Computed values

| Formula | Space group | Method | Result |
|---|---|---|---|
| K2Cd2O3 | P21/c | HSE06 | calculated direct band gap 1.93 eV |
| K$_2$SrC$_2$O$_6$ | No. 166 | HSE06 | calculated direct band gap 5.79 eV; calculated E$_g$ (with SOC) 5.79 eV |